Calculated properties

r2SCAN run on SrPbMgS4 in #82 finished: net magnetization = 0.00 μB/atom
r²SCAN+rVV10 run on Li2BeSe2 in #122 finished: net magnetization = 0.00 μB/atom
r2SCAN run on Bi(HCO2)3 in #160 finished: net magnetization = 0.00 μB/atom
r²SCAN+rVV10 run on CaTeF6 in #1 finished: net magnetization = 0.00 μB/atom
r2SCAN run on CsWF7 in #205 finished: net magnetization = 0.00 μB/atom
r2SCAN run on Pr2ScRhO6 in Pmc21 (remark: 4f moments left out) finished: net magnetization = 0.00 μB/atom
r²SCAN+rVV10 run on Zr2Te4O11Br2 in #2 finished: net magnetization = 0.00 μB/atom
r²SCAN+rVV10 run on Rb3Tl5 in #15 finished: net magnetization = 0.00 μB/atom
r2SCAN run on Sr4MgRe2O12 in R-3m finished: net magnetization = 0.00 μB/atom
PBEsol run on Ba2TiOF6 in #9 finished: net magnetization = 0.00 μB/atom
r2SCAN run on Nb6PtCd in #200 finished: net magnetization = 0.00 μB/atom
r2SCAN run on LiSm(CO3)2 in #148 (remark: 4f moments left out) finished: net magnetization = 0.00 μB/atom